First-principles data

1. gaseous InMe2(OiPr), name: isopropoxodimethylindium: binary-encounter-Bethe (BEB) theory on G0W0 levels//ωB97X-D3(BJ) (remark: not checked against measurements) total electron-impact ionization cross section at 70 eV 21.9 Å², total electron-impact ionization cross section at 100 eV 21.5 Å², total electron-impact ionization cross section at 200 eV 17.3 Å², total electron-impact ionization cross section at 500 eV 10.3 Å², total electron-impact ionization cross section at 1000 eV 6.33 Å²
2. a free-standing (110) film of 6 cation layers cut from rutile (P42/mnm) TiO2, 2×1 cell, bare, doped with 2 N for O and 1 O vacancy per 38 Å² cell, dopants in the second cation layer: r2SCAN+rVV10 (remark: not checked against measurements) mean change on doping in the bond vectors of cation layer 1 (counted from the face near the dopants) 0.32 Å, mean change on doping in the bond vectors of cation layer 2 (counted from the face near the dopants) 0.32 Å, mean change on doping in the bond vectors of cation layer 3 (counted from the face near the dopants) 0.05 Å, mean change on doping in the bond vectors of cation layer 4 (counted from the face near the dopants) 0.02 Å, mean change on doping in the bond vectors of cation layer 5 (counted from the face near the dopants) 0.01 Å, mean change on doping in the bond vectors of cation layer 6 (counted from the face near the dopants) 0.01 Å
3. a-InGaZnO (In:Ga:Zn = 1:1:2), O atom (bonded to 1 In, 1 Ga and 2 Zn; 3.57 Å from the defect) at an O vacancy (charge +2; the missing O was bonded to 2 In and 2 Zn; nearest metals Zn at 2.3 Å, In at 2.3 Å, In at 2.3 Å, Zn at 2.8 Å and Zn at 3.2 Å): HSE06 on r2SCAN geometries (remark: such values missed their lab check; a learned potential made the glass) quadrupole coupling C_Q of ¹⁷O 3.85 MHz
4. the reaction Al(N(CH3)2)3* → Al(N(CH3)2)2* + N(CH3)2* on Al/Sc-terminated Al3Sc(111) precovered with 2.5 (Cp) per nm², 2.03 nm² cell: rev-vdW-DF2 (remark: the surface itself rearranges) Al-N distance in the transition state (breaking bond) 2.77 Å, magnitude of the transition state's imaginary frequency (rigid slab) 98 cm-1, net Bader charge on the adsorbate in the transition state -1.08 e, zero-point correction to the forward barrier -0.07 eV